Computed values

According to HSE06+D3(BJ), C6H8Al2O4 (P-1, #2) (+1% uniaxial deformation along [001]) has a theoretical band gap of 3.72 eV.
According to DFT-LDA, Pt3PdS8 (R-3m, #166) (remark: doubtful: it includes the strain energy of another functional's geometry) has a formation energy of -0.61 eV/atom.
At the HSE06 hybrid DFT level, MnPd3Co3Pt (P4mm, #99) (constrained to the MnFe3Co3Pt lattice) (remark: doubtful: it relaxed to a cell whose proportions differ from the given one's by over 8%) shows a net magnetic moment of 1.40 μB/atom.
At the r2SCAN meta-GGA level, Cu3AsSeS3 (Aem2) shows a density of states within about 0.4 eV of the Fermi level of 0.215 states/eV per atom and an energy relative to the Cm order of 0.732 meV/atom.
According to HSE06 hybrid DFT, cubic titanium(IV) oxide (Fm-3m, #225) has a formation energy of -2.94 eV/atom. In the lab, TiO2 (phase not stated) shows a formation enthalpy of -939.7 kJ/mol (298.15 K).
According to HSE06 hybrid DFT, BeMnO2 (I-42d, #122) (remark: not the ground state) has a theoretical band gap of 2.91 eV.
At the OFR2 level, Nb2SiC (P63/mmc) (+1% biaxial strain in the (0001) plane) shows a volume of 13.9 Å³/atom.
According to rVV10, C12H28NiP2Se4 (P21/c, #14) (pressurized to 3 GPa) (remark: doubtful) has a hole mass (harmonic mean over directions) of 8.490 m_e.
At the GGA-PBEsol level, Ag2Sb2MnSe6 (C2, #5) (C2 atomic arrangement with 44% mixed pairs) shows a formation energy of -0.22 eV/atom.
At the PET-OMat-S (machine-learned potential) level, Cu2MgSiSSe3 (Cm, #8) shows a shear modulus (Hill average) of 25.79 GPa, a Young's modulus (Hill average) of 68.16 GPa, a Poisson's ratio (Hill average) of 0.322, a longitudinal speed of sound in a polycrystal of 4.760 km/s, a transverse speed of sound in a polycrystal of 2.441 km/s and an elastic Debye temperature of 292.7 K.
At the r2SCAN meta-GGA level, Nb5VCoCu (Pmm2, #25) shows a volume of 15.7 Å³/atom.
At the GGA-PBEsol level, Ba2LuWO6 (P4/mmm, #123) (P4/mmm atomic arrangement with 33% mixed pairs) shows a density of states within about 0.4 eV of the Fermi level of 0.276 states/eV per atom and an energy relative to the Fm-3m order of 107.7 meV/atom.